crystal	symmetry	method	E_form [eV per atom]	lab value
TiRh	#166	LAK	-0.5	TiRh (phase not stated): formation enthalpy = -143 kJ/mol (calorimetry at 1400 K, high-temperature mixing calorimetry)
RuNi3Ge2Si2	#6	PET-OMat-S (machine-learned potential)	-0.4	-
In2NP	#187	PBE+D3(BJ)	0.6	-
GaAlNSb	R3m	LDA	-0.1	-